Q: What does B2GP-PLYP-D3(BJ)//ωB97X-D3(BJ) give for Ru(PF$_{3}$)$_{2}$(g) dissociating to Ru(PF$_{3}$)(g) and PF$_{3}$(g) (remark: not checked against measurements; a ground state's spin is unsure)?
A: The bond dissociation energy at 0 K is 1.75 eV.

Q: What does r2SCAN ΔSCF on r2SCAN+rVV10 geometries give for a C atom (in C3H7O; bonded to H, O and 2 C) of reacted acetone (turned into C3H7O (with H from the slab, on Si)) on Si(100)-(2×1), with one OH and one H on each dimer, and every OH on the same side of the row (coverage 0.85 per nm²) (remark: other products may be lower)?
A: The core-level C 1s binding energy (from the vacuum level of the adsorbate-free surface, calibrated to one measured line) is 290.64 eV.

Q: What does LAK on r2SCAN+rVV10 geometries give for the 2H polytype of WS$_{2}$ (P63/mmc) with bromine replacing 6.25% of the sulfur (2.3×10²¹ dopant atoms per cm³) (bulk layered crystal, periodic array of neutral dopants, at the undoped r2SCAN+rVV10 lattice, no spin-orbit coupling) (remark: the same calculation in HSE06 missed its lab check)?
A: The calculated change in the band gap (undoped host with as many electrons in jellium) is -0.001 eV.

Q: What does r2SCAN on r2SCAN+rVV10 geometries give for a Si atom (in Cl4HOSi2; bonded to 3 Cl and Si) of the adsorbed product of the step O-Si(SiCl3)Cl2* + H2O → O-Si(SiCl3)Cl(OH)* + HCl (earlier: Si2Cl6 binds at O-H and loses Cl as HCl; SiCl3 = trichlorosilyl) on amorphous SiO$_{2}$ with 4.1 OH groups/nm² (coverage 0.69 per nm²) (remark: one small patch, and a learned potential made the glass; the surface is metastable, as it has a lower form; the product may have lower forms)?
A: The Bader charge of Si (ground state) is 1.94 e, the Bader charge of Si (with the core hole, counting its charge) is 1.34 e and the adsorbate's gain of Bader electrons with the core hole (which overstates the charge transfer) is 0.08.

Q: What does B2GP-PLYP-D3(BJ)//ωB97X-D3(BJ) give for the splitting of a free Ti(O)H$_{2}$ molecule into neutral Ti(O)H and H fragments (remark: not checked against measurements)?
A: The bond dissociation energy at 0 K is 2.70 eV.

Q: What does transition-state theory on r2SCAN+rVV10 give for MoCl5 adsorbed on a full inhibitor layer of butylphosphonic acid (bound by BuPO3H2 + OH* → PC4H10O3* + H2O; 5.6 per nm²), less one molecule per cell, on Cu$_{2}$O(100) surface bearing 5.6 bridging OH groups per nm², representing the native oxide of copper (1.43 nm² cell) (remark: not checked against measurements; its electronic state is in doubt; the adsorbed precursor is ionized, so this holds only at about one per cell; the reference layer relaxed to a lower form; with estimated vibrations)?
A: The Arrhenius activation energy of molecular desorption (400 °C) is 1.15 eV, the log10 of the prefactor of molecular desorption in s⁻¹ (400 °C) is 16.4, the log10 of the rate constant of molecular desorption in s⁻¹ (250 °C) is 5.3, the log10 of the rate constant of molecular desorption in s⁻¹ (400 °C) is 7.8 and the log10 of the rate constant of molecular desorption in s⁻¹ (550 °C) is 9.3.

Task: estimate the B2GP-PLYP-D3(BJ)//ωB97X-D3(BJ) result for the reaction Au(NH$_{3}$)(g) → Au(g) + NH$_{3}$(g) (remark: not checked against measurements).
Answer: bond dissociation energy at 0 K 0.52 eV

Q: What does HSE06 + Boltzmann transport with a constant mean free path give for hexagonal BaSi$_{2}$ in P6/mmm (r2SCAN structure) (remark: not checked against measurements; the lattice has imaginary phonons at 295 K in one or more functionals)?
A: The transverse orbital magnetoresistance Δρ/ρ (averaged over three axes, with field times mean free path at 100 T nm) is 1.2 %, the transverse orbital magnetoresistance Δρ/ρ (averaged over three axes, with field times mean free path at 1000 T nm) is 47 %, the longitudinal orbital magnetoresistance Δρ/ρ (averaged over three axes, with field times mean free path at 100 T nm) is 0.85 % and the longitudinal orbital magnetoresistance Δρ/ρ (averaged over three axes, with field times mean free path at 1000 T nm) is 29 %.

Q: What does r2SCAN+rVV10 give for the reaction Al-N + H2O → Al-OH + H-N of one molecule with one Al-N bond in Al$_{3}$O$_{3}$N in the amorphous state (at one 1.87 Å bond picked for a low transition state, with the attacked Al bonded to 3 O and 1 N, and the leaving N to 4 Al at angles of 87°, 116° and 129° to the bond) (remark: a learned potential made the glass; other bonds change too; rough, as the saddle's unstable mode wasn't resolved; the attacked bond doesn't fully break)?
A: The zero-point correction to the transition-state energy (relative to the free gas and the empty glass) is 0.03 eV.

Q: What does CCSD(T)//ωB97X-D3(BJ) give for gas-phase negative ion formation via e⁻ + HfFCl$_{2}$ → HfCl$_{2}$ + F⁻ (remark: not checked against measurements; spin-contaminated)?
A: The thermochemical threshold energy at 0 K is 3.39 eV.

Q: What does LAK on r2SCAN geometries give for an In atom (neighbours O at 2.03, 2.04, 2.11 and 2.12 Å; nearest metal Ga at 3.39 Å; 3.14 Å from the defect) at interstitial H (charge 0; as H on metal; nearest metals Zn at 1.8 Å, Zn at 1.8 Å, In at 2.7 Å, Ga at 2.9 Å and In at 3.1 Å) in InGaZnO$_{4}$ in a low-density amorphous state at 4.75 g/cm³ (remark: a learned potential made the glass; the structure isn't a minimum in HSE06; this form is never the stable one in HSE06)?
A: The net s spin on the atom (in its PAW sphere) is -0.002 electrons, the net p spin on the atom (in its PAW sphere) is -0.003 electrons and the net d spin on the atom (in its PAW sphere) is 0.001 electrons.

Task: estimate the r2SCAN+rVV10//rev-vdW-DF2 result for Ni(CO)$_{4}$ on the (111) surface of nickel (remark: the same calculation in rev-vdW-DF2 missed its lab check on binding energies; some starts fell apart, so it may be short-lived).
Answer: harmonic free energy of adsorption at 10 Pa (200 °C) -1.78 eV, harmonic free energy of adsorption at 10 Pa (300 °C) -1.51 eV and harmonic free energy of adsorption at 10 Pa (400 °C) -1.25 eV

Task: estimate the B2GP-PLYP-D3(BJ)//ωB97X-D3(BJ) result for the gas-phase ion-pair formation e⁻ + ZnMe(OEt) → Zn(OEt)⁻ + CH3⁺ + e⁻ (remark: not checked against measurements).
Answer: thermochemical threshold energy at 0 K 11.27 eV

Task: estimate the HSE result for Mn on Zn's site in wurtzite ZnO in P63mc (charge +1, spin 2, about Cs symmetry, nucleus: O with 1 Mn at 1.94 Å and 3 Zn at 2.00 to 2.02 Å, 1.94 Å from the atom with the most spin).
Answer: principal ¹⁷O hyperfine value (smallest in size) -6.24 MHz, principal ¹⁷O hyperfine value (middle in size) -10.6 MHz, principal ¹⁷O hyperfine value (largest in size) -13.1 MHz and core-polarization part of the isotropic ¹⁷O hyperfine coupling 1.96 MHz

Q: What does transition-state theory on RPBE with rev-vdW-DF2's prefactor give for an adsorbed Pt monomer on clean W$_{2}$N(001) in the tetragonal β-Mo$_{2}$N-type phase (remark: the same calculation in r2SCAN+rVV10 missed its lab check on barriers; the surface is metastable, as it has a lower form)?
A: The rate per path of hopping in the easiest direction (25 °C) is 2.3e-13 s⁻¹, the rate per path of hopping in the easiest direction (100 °C) is 2.5e-08 s⁻¹, the rate per path of hopping in the easiest direction (250 °C) is 0.013 s⁻¹ and the rate per path of hopping in the easiest direction (400 °C) is 20 s⁻¹.

Task: estimate the RPBE ΔSCF on r2SCAN+rVV10 geometries result for a W atom (bonded to 6 F, and to O of the surface) of intact adsorbed WF6 on O-precovered Ru(0001) (0.25 ML, hcp sites, 2×2) (coverage 0.99 per nm²) (remark: its lab check passed, but had no case like this; partly dissociated, with a bond stretched by over 18%; its calibration, in a metal, may not carry over; a bond of the surface opens; less sure for a transition metal in a compound).
Answer: core-level W 4f7/2 binding energy (from the Fermi level, calibrated to one measured line) 34.58 eV

Task: estimate the r²SCAN result for a silver substitutional on aluminum in cubic ordered In$_{0.25}$Al$_{0.75}$P in P-43m (an ordered alloy).
Answer: distance from the Ag atom to its nearest neighbour, P (charge +1) 2.45 Å, displacement of the Ag atom from the lattice site (charge +1) 0.09 Å, distance from the Ag atom to its nearest neighbour, P (charge -1) 2.47 Å, displacement of the Ag atom from the lattice site (charge -1) 0.01 Å, distance from the Ag atom to its nearest neighbour, P (charge -2) 2.48 Å and displacement of the Ag atom from the lattice site (charge -2) 0.01 Å

Task: estimate the ωB97X-D3(BJ) result for gaseous HfCpH⁻ (doublet, anion of: (cyclopentadienyl)hydridohafnium).
Answer: zero-point energy 2.360 eV

Q: What does r2SCAN+rVV10 give for a surface Ir atom (bonded to 9 Ir, and to F of the adsorbate; 1.2 Å below the adsorbate-free surface's top heavy atom; one of 2 alike) beside reacted XeF2 (split into Xe (on Ir) and 2 × F (on Ir)) on O-covered Ir(111) (0.25 ML, fcc sites, 2×2) (coverage 0.98 per nm²) (remark: other products may be lower)?
A: The shortest bond length Ir-Ir is 2.69 Å, the longest bond length Ir-Ir is 2.73 Å and the bond length Ir-F (to the adsorbate) is 1.94 Å.

Q: What does r2SCAN+rVV10 give for Mo(CO)6 adsorbed on a full inhibitor layer of ethanethiol (bound by EtSH → C2H5S* + ½ H2; 5.9 per nm²), less one molecule per cell, on Mo (110), bare (1.54 nm² cell)?
A: The shortest distance from the molecule's O to an inhibitor's H is 2.53 Å, the height of the precursor's Mo above the undisturbed layer's top heavy atom is 2.1 Å and the net Bader charge of the adsorbed molecule is -0.17 e.

Task: estimate the PBEsol (partly with r2SCAN force constants) + T-matrix and Boltzmann transport result for a gold substitutional on gallium in wurtzite GaN in P6$_{3}$mc (charge +1, 3 unpaired electrons, no free-carrier scattering, 1e20 defects/cm³, averaged over directions) (remark: the same calculation in r2SCAN missed its lab check on dopants that give free carriers; the defect's scattering is probably a little low; leaves out scattering by the defect's spin or reorientation; from a small supercell, whose images affect the defect strongly).
Answer: lattice thermal conductivity at 300 K (with only the defect's force-constant change) 127 W/(m K)

Q: What does r2SCAN ΔSCF on r2SCAN+rVV10 geometries give for an N atom (bonded to 2 C, and to Zr of the surface) of intact adsorbed pyridine on (-111)-oriented monoclinic ZrO$_{2}$ after surface hydroxylation (4.5 × 10¹⁴ OH/cm² in bridging sites) (coverage 0.75 per nm²) (remark: not checked against measurements)?
A: The core-level N 1s binding-energy shift (relative to N bonded to 2 C in gaseous pyridine) is -0.08 eV, the initial-state part of the N 1s shift (relative to N bonded to 2 C in gaseous pyridine) is 1.32 eV and the final-state (screening) part of the N 1s shift (relative to N bonded to 2 C in gaseous pyridine) is -1.40 eV.

Task: estimate the r²SCAN result for hexagonal SiC in P6$_{3}$mc (4H polytype, in tension along [2-1-13], other stresses relaxed).
Answer: true tensile stress (at 15% tensile strain) 49.5 GPa, true tensile stress (at 16.5% tensile strain) 50.1 GPa, true tensile stress (at 17.5% tensile strain) 49.9 GPa, true tensile stress (at 18.8% tensile strain) 48.5 GPa and true tensile stress (at 20% tensile strain) 45.1 GPa

Task: estimate the r2SCAN+rVV10 with HSE06 band edges result for chromium at an interstitial site in greenockite (CdS) (remark: a lower state may be missing; less sure for a partly filled d or f shell; a charge may not be stable; an unsure finite-size correction).
Answer: transition level above valence band (+3/+2) 0.24 eV and transition level below conduction band (+3/+2) 1.99 eV

Task: estimate the GGA-PBEsol result for the Σ3 (11-1)/(-1-15) [1-10] asymmetric tilt GB in bcc Ta (remark: not checked against measurements).
Answer: work of separation 5.35 J/m²

Task: estimate the HSE06 ΔSCF on r2SCAN+rVV10 geometries result for a surface Hf atom (bonded to 4 F and 4 O; 2.3 Å below the adsorbate-free surface's top heavy atom) beside intact adsorbed EtOH on fluorinated monoclinic HfO$_{2}$(-111) surface (18.3 F/nm²) (coverage 0.76 per nm²) (remark: its lab check passed, but had no case like this; the surface is metastable, as it has a lower form; a bond of the surface opens; less sure for a transition metal in a compound).
Answer: core-level Hf 4f7/2 binding-energy shift (relative to the substrate's own line) 1.07 eV

Task: estimate the GGA-PBEsol result for rutile TiO$_{2}$ with 2 Ti replaced by W, plus 1 Ti vacancy, per 8 formula units (lowest arrangement found, stress-free, space group C2/m, the ideal rutile cell's axes a ≤ b) (remark: the same calculation in r2SCAN+rVV10 missed its lab check; undoped rutile TiO2 comes out much too soft).
Answer: soft-mode frequency along a 91 cm-1, soft-mode frequency along b 91 cm-1, soft-mode frequency along c 203 cm-1, soft-mode share of the ionic permittivity along a 0.33, soft-mode share of the ionic permittivity along b 0.33 and soft-mode share of the ionic permittivity along c 0.14

Task: estimate the HSE result for an unsaturated bond on a Ge atom bonded to three other Ge atoms, close to the interface of GeO$_{2}$ on Ge(001), model 2 (0.0 Å into the Ge from interface 2) (remark: one site in one model).
Answer: net spin moment (charge state 0) 1 μB, length of the Ge atom's shortest bond, to Ge (charge state 0) 2.496 Å, intrinsic atomic orbital (IAO) charge of the Ge atom (charge state 0) 0.04 e and largest Hirshfeld spin of one atom, on Ge (charge state 0) 0.49 μB

Task: estimate the PBEsol on rescaled r2SCAN geometries result for a suspended 0.58 nm diameter [110]-oriented nanowire of tetragonal MoSi$_{2}$ in I4/mmm (9 atoms per repeat, as Mo3Si6) (remark: this method missed its lab check on elements' work functions; partly reconstructed from the ideal cut; counted from a Fermi level inside its gap).
Answer: work function 4.71 eV

Q: What does HSE give for F occupying the oxygen site in amorphous 2:1:2 In-Ga-Zn oxide (at an O site originally bonded to Zn at 2.03 Å, Zn at 2.08 Å, In at 2.11 Å, In at 2.25 Å, Fermi level at the conduction band minimum, against ½F2 and ½O2) (remark: a learned potential made the glass; not checked against measurements; one site in one model; includes a lasting rearrangement of the glass)?
A: The formation energy (charge +1) is -1.38 eV.

Task: estimate the TASK result for an O vacancy near the a-HfO$_{2}$/monolayer-WSe$_{2}$ interface (1.5 Å into the amorphous HfO2 from interface 2, at a site bonded to 3 Hf) (remark: one site in one model; a nearby site is lower; a lower state of another sort isn't counted; a lower structure may be missing; the same calculation in HSE06 missed its lab check).
Answer: effective correlation energy U (charge +1) -0.15 eV

Q: What does PW6B95-D3(BJ)//ωB97X-D3(BJ) give for the gas-phase protolysis SiH2Cl2 + N2H4 → SiH2ClNHNH2 + HCl (remark: the same calculation in ωB97M-V missed its lab check on activation energies)?
A: The activation enthalpy at 298 K (from separated reactants, singlet path) is 29.0 kJ/mol.